revPBE gives a neutral Co antisite on the Ir site in NiCoIrSi$_{6}$ (Imm2) (vs. pure elements, 36 atoms/cell) (remark: doubtful: it includes the strain energy of another functional's geometry) a formation enthalpy of -0.05 eV. GGA-PBE gives the (1 1 0) facet of LiGaS$_{2}$ (lithium gallium disulfide) (I-42d) (slab thickness = 8.0 Å) an ionization energy of 6.35 eV.